compound & symmetry & theory & enthalpy of formation [eV per atom] \\
\hline
La$_{3}$PtAl$_{3}$Ge$_{2}$ & P$\bar{6}$2m & r²SCAN & -0.9 \\